* SnSi2P3 [P1]: HSE06+D3(BJ) (remark: doubtful: it includes the strain energy of another functional's geometry) mixing energy relative to SiP and SnP in the R3m structure 21.40 meV per atom
* SnSiP2 [Cm]: r2SCAN+rVV10 mixing energy relative to SiP and SnP in the R3m structure 29.39 meV per atom